When a-InGaZnO<sub>4</sub> (quenched, defect-free, sample ID 1) is calculated with HSE06 ΔSCF on r2SCAN geometries (remark: such values missed their lab check; a learned potential made the glass), the offset of the average oxygen 1s minus indium 3d binding-energy difference from the crystalline In<sub>2</sub>O<sub>3</sub> value is 0.05 eV, the change in the average O 1s − Ga 2p binding energy difference relative to crystalline β-Ga<sub>2</sub>O<sub>3</sub> is -0.28 eV and the offset of the average oxygen 1s minus zinc 2p binding-energy difference from the crystalline ZnO value is -0.28 eV.